{"compound": "trigonal Nb2MoSe2Te4", "space_group": "P3m1", "system": "substitutional P on the Se site (PSe) (site 1 of 2), 1 of 8 replaced", "method": "SevenNet-0 (machine-learned potential)", "remark": "doubtful: it includes the strain energy of another functional's geometry", "energy of substitution [eV]": 0.78}